Calculated properties

crystal, space group, system, theory, remark, result
clean α-Al2O3(0001), -, "F atom (in F4Mo; bonded to Mo; one of 3 alike) of reacted MoF6 (split into F4Mo (on Al and O) and 2 × F (on Al)), adsorbed at a surface density of 0.73 × 10¹⁴ per cm²", HSE06 ΔSCF on r²SCAN+rVV10 geometries, "not checked against measurements; other products may be lower; less sure, as electrons probably drifted into a level that the hole pulls down", core-level F 1s binding-energy shift (relative to F bonded to Mo in gaseous MoF6) -3.05 eV
amorphous In2O3, -, "H atom (neighbours In at 1.88 Å (which has 4 O), In at 2.17 Å (5 O); nearest O at 2.81 and 2.81 Å) at an O vacancy holding one H (charge +1; as H on metal; the missing O was bonded to 4 In; nearest metals In at 2.2 Å, In at 2.2 Å, In at 2.4 Å, In at 2.6 Å and In at 3.6 Å)", r²SCAN, "such values missed their lab check, which had only other elements; a learned potential made the glass; includes a lasting rearrangement of the glass", quadrupole coupling C_Q of ²H 0.042 MHz; field-gradient asymmetry η 0.37
diffusion of the B interstitial or interstitialcy in bulk diamond-cubic Si, -, defect charge 0, DD-PBE0, not checked against measurements; its electronic state is unsure, migration barrier 0.39 eV
reaction ring-C6* → chain-C6* on Co/Si-terminated CoSi(100), -, "chain-C6: a chain of bare carbon atoms, ring-C6: a ring of bare carbon atoms", rev-vdW-DF2, "this method missed its lab check; the surface itself rearranges; the barrier may be too low, as DFT didn't follow the whole path", activation barrier from the adsorbed reactant 0.57 eV
β-Ga2O3 (C2/m) with 2.78% H occupancy of the O sublattice (N_H = 1.6×10²¹ cm⁻³), -, "neutral dopants periodically arranged on Cs sites adjoining 3 Ga (including 1 tetrahedral), undoped lattice constants from r2SCAN, SOC omitted", TASK on r²SCAN geometries, "the same calculation in HSE06 missed its lab check; another form is close in energy, and other methods may prefer it", optical effective mass along a (undoped host with as many electrons in rigid bands) 0.517 m_e; optical effective mass along b (undoped host with as many electrons in rigid bands) 0.482 m_e; optical effective mass normal to a and b (undoped host with as many electrons in rigid bands) 0.480 m_e
CoSi2, Fm-3m, interstitial Ni, r²SCAN, not checked against measurements; it pushes an atom of Co off its site, solution energy (against bulk Ni) -0.85 eV
bare Mo(110) surface, -, "tetrakis(tert-butoxo)hafnium adsorbed, slab cell with a surface area of 1.54 nm²", transition-state theory on optB88-vdW//r²SCAN+rVV10, not checked against measurements, Arrhenius activation energy of molecular desorption (250 °C) 2.89 eV; log10 of the rate constant of molecular desorption in s⁻¹ (150 °C) -10.6; log10 of the rate constant of molecular desorption in s⁻¹ (250 °C) -3.9; log10 of the rate constant of molecular desorption in s⁻¹ (350 °C) 0.5; log10 of the rate constant of molecular desorption in s⁻¹ (450 °C) 3.7
wurtzite-type GaN with boron substituted on 25% of the cation sites, -, "zero stress, single Ga36B12N48 SQS, monodomain state", r²SCAN, the same calculation in r2SCAN+rVV10 missed its lab check, "piezoelectric constant d33 0.1 pm/V; piezoelectric constant d31 -0.6 pm/V; piezoelectric constant d15 -1.3 pm/V; piezoelectric constant d33,f of a clamped film (along c) -0.26 pm/V"
clean RuAl(110), -, "C atom (in C2CoNO3; bonded to O and Co) of reacted Co(CO)3(NO) (split into C2CoNO3 (on Al and Ru) and CO (on Ru)), adsorbed at a surface density of 1.00 × 10¹⁴ per cm²", RPBE ΔSCF on r²SCAN+rVV10 geometries, not checked against measurements; other products may be lower, "core-level C 1s binding-energy shift (relative to C bonded to O and Co in gaseous Co(CO)3(NO), after adding the adsorbate-free surface's work function) -3.34 eV"
S-for-N substitution at the (11-20) 180° domain wall of wurtzite-structure AlN, -, "armchair inversion domain boundary, supercell charge +1, wall cross-section 107 Å² per defect, wall advancing without bending", HSE06 on r²SCAN+rVV10 geometries, not checked against measurements, barrier for the same area of wall without the defect 2.017 eV
"Hf0.5Zr0.5O2:Yb (Pca2₁, 18.8% cation-site substitution, 4.69% of O sites vacant for charge balance)", -, "at zero stress, single quasirandom Hf13Zr13Yb6O61 supercell without domain walls, tensor axes: 1 long axis, 3 along P (P = 0 in fluorite)", r²SCAN+rVV10, not checked against measurements; the polar phase is strongly distorted, "piezoelectric constant d33 -1.0 pm/V; piezoelectric constant d31 1.6 pm/V; piezoelectric constant d32 -2.0 pm/V; piezoelectric constant d15 3.6 pm/V; piezoelectric constant d24 10.8 pm/V; piezoelectric constant d33,f of a clamped film (along c) -1.25 pm/V"
ring C–H scission of adsorbed ethylcyclopentadiene to adsorbed EtCp and H on the (211) face of Ir, -, EtCpH: 1-ethylcyclopentadiene, harmonic transition-state theory on RPBE//rev-vdW-DF2, -, "log10 of the forward rate constant in s⁻¹ (200 °C) 5.5; log10 of the forward rate constant in s⁻¹ (300 °C) 6.9; log10 of the forward rate constant in s⁻¹ (400 °C) 7.8; log10 of the backward rate constant in s⁻¹ (300 °C, per site at unit coverages) 3.9; log10 of the reaction probability per collision from the gas (300 °C) 0.0"
gaseous AlMeBr2⁺, -, "doublet, cation of: dibromo(methyl)aluminium", ωB97X-D3(BJ), -, zero-point energy 1.039 eV; lowest harmonic wavenumber 28 cm-1; highest harmonic wavenumber 3163 cm-1
"InGaZnO4 (amorphous, low density, 5.53 g/cm³)", -, "O atom (bonded to 1 Ga and 2 Zn at 1.82 to 1.92 Å), defect-free quenched configuration #6", r²SCAN, such values missed their lab check; a learned potential made the glass, quadrupole coupling C_Q of ¹⁷O -4.42 MHz; field-gradient asymmetry η 0.78
"nitrogen-doped polar orthorhombic Hf0.5Zr0.5O2 (space group Pca2_1), N on 3.12% of anion sites, compensating V_O on 1.56% of O sites", -, "(001)-oriented film at 0% biaxial strain, single Hf16Zr16O61N2 special quasirandom structure", r²SCAN+rVV10, -, mean Born effective charge of Hf 5.21 e; mean Born effective charge of Zr 5.28 e; mean Born effective charge of O -2.65 e; mean Born effective charge of N -3.11 e
aqueous [V(H2O)6]³⁺, -, "octahedral, triplet", B3LYP-D4/C-PCM with no outer waters, -, shortest bond length from V to water 2.014 Å; longest bond length from V to water 2.019 Å